First-principles data

formula; system; method; remark; result
SiH(NMe2)3 adsorbed on bare monoclinic HfO2(-111); molecular adsorbate, areal density 0.76 nm⁻²; ωB97M-V//r2SCAN+rVV10; not checked against measurements; adsorption energy (negative if bound) -2.16 eV
CF2 on freestanding 1L-WS2; molecular adsorbate, areal density 0.72 nm⁻²; HSE06-D3//r2SCAN+rVV10; not checked against measurements; adsorption energy (negative if bound) -0.19 eV
SiH2(NEt2)2 adsorbed on dried amorphous SiO2, with strained, exposed Si and 1.4 free OH per nm²; coverage 0.69 per nm², intact; rev-vdW-DF2//r2SCAN+rVV10; "the same calculation in r2SCAN+rVV10 missed its lab check; one small patch, and a learned potential made the glass; the surface is metastable, as it has a lower form; at best metastable, as a reacted form is lower in r2SCAN+rVV10"; adsorption energy (negative if bound) -1.66 eV
SiCl4 adsorbed on Ge(110), with one H on each top Ge atom; coverage 0.74 per nm², intact; rev-vdW-DF2//r2SCAN+rVV10; not checked against measurements; adsorption energy (negative if bound) -0.28 eV
Ru(CH2CHCHCH2)(PhEt) adsorbed on Ru(10-11); PhEt: ethylbenzene; rev-vdW-DF2; this method missed its lab check; "adsorption energy E_ads (negative = bound) -5.04 eV; formation energy relative to Ru(s), CH4(g) and H2(g) 8.04 eV"
hexafluorobutadiene adsorbed on Si(100)-(2×1), with one OH and one H on each dimer, and every OH on the same side of the row; molecular adsorbate, areal density 0.85 nm⁻²; ωB97M-V//r2SCAN+rVV10; "not checked against measurements; at best metastable, as a reacted form is lower in r2SCAN+rVV10"; adsorption energy (negative if bound) -0.42 eV
SiH2(NHtBu)2 adsorbed on hydroxylated monoclinic ZrO2(-111), with 4.5 bridging OH per nm²; molecular adsorbate, areal density 0.75 nm⁻²; RPBE-D3//r2SCAN+rVV10; "not checked against measurements; a bond of the surface opens"; adsorption energy (negative if bound) -1.51 eV
SiF4/Mo(110) adsorption system; -; r2SCAN+rVV10//rev-vdW-DF2; the same calculation in rev-vdW-DF2 missed its lab check; "adsorption energy E_ads (negative = bound) -0.32 eV; ΔE_form with HF, SiH4 and H2 gases as the energy reference -5.86 eV"